Calculated properties

formula, symmetry, theory, remark, result
cubic indium tin telluride (In4SnTe4), Pa-3, rev-vdW-DF2, -, electron effective mass 0.07 electron masses
AlAg3, Pm-3m, RPA@PBEsol, doubtful: it includes the strain energy of another functional's geometry, formation energy -0.05 eV per atom